Computed values

a free-standing (110) film of 6 cation layers cut from rutile (P42/mnm) TiO2, 2×1 cell, bare, doped with 1 Al for Ti and 1 F for O per 38 Å² cell, dopants in the second cation layer by one-shot HSE06 on r²SCAN+rVV10 orbitals and geometries (remark: the same calculation in r2SCAN+rVV10 missed its lab check) => segregation energy from the film's middle (negative if favorable) -0.205 eV per Al
substrate-free ZrO2 film with a thickness of 6 cation layers, cut parallel to the (010) plane of the polar Pca21 crystal, polar axis c, 2×1 cell, bare, doped with 1 Al for Zr and 1 interstitial H per 54 Å² cell, dopants in the outermost cation layer by LDA on r²SCAN+rVV10 geometries (remark: the same calculation in r2SCAN+rVV10 missed its lab check) => segregation energy from the film's middle (negative if favorable) -1.122 eV per Al